{"formula": "NbRu2Zn", "sg": "P4/mmm", "case": "(001) surface", "xc": "RPA, on RPBE's structures", "RPA adsorption energy of H [eV]": -0.50}
{"formula": "Ag2SnCl6", "sg": "R-3", "xc": "r2SCAN+rVV10", "shear modulus [GPa]": 10, "Young's modulus of elasticity [GPa]": 25}
{"formula": "SrMgCu10", "sg": "Pmmm", "case": "(010) surface", "xc": "r²SCAN", "surface energy per unit area [J/m^2]": 1.3}
{"formula": "SbTe", "sg": "P-3m1", "case": "(0001) surface", "xc": "r2SCAN+D4", "surface energy per unit area [J/m^2]": 0.1}
{"formula": "Tm2TiO5", "sg": "Pnma", "xc": "r²SCAN", "remark": "4f moments left out", "magnetic moment [μ_B/atom]": 0.0}
{"formula": "VS3", "sg": "P21/m", "case": "scheme: MBD-FI, parts: layers", "xc": "HSE06+TS (on r2SCAN+rVV10's structures)", "HSE06 exfoliation energy E_exf with TS dispersion correction [meV/Å²]": 27.7}
{"formula": "CaY2Ga6", "sg": "P6/mmm", "case": "(11-21) surface", "xc": "r²SCAN", "vacuum work function [eV]": 4.0}
{"formula": "Pr24Mg7Mo", "sg": "P4/mmm", "xc": "r²SCAN", "remark": "4f moments left out", "site magnetic moment (max.) [Bohr magnetons]": 2.13, "magnetisation μ0M [T]": 0.00, "abs((N_↑ − N_↓)/(N_↑ + N_↓)) at EF [%]": 0.00, "min(E_non-FM) − EFM [meV per magnetic atom]": -36}
{"formula": "RaZn(CO3)2", "sg": "R-3", "xc": "r²SCAN", "cell volume per atom [Å³ per atom]": 13}
{"formula": "La3SiN", "sg": "Pnma", "case": "compare: mixture", "xc": "LDA against the same mixture relaxed again", "LDA energy relative to the mixture of competing phases [meV/atom]": 24}
{"formula": "PtN2", "sg": "Pa-3", "case": "(201) surface", "xc": "r²SCAN", "remark": "perhaps lowered by a distortion", "surface energy per unit area [J/m^2]": 2.0}
{"formula": "Ta2NbTe6", "sg": "C2/m", "xc": "r2SCAN+rVV10", "cell volume per atom [Å³ per atom]": 27}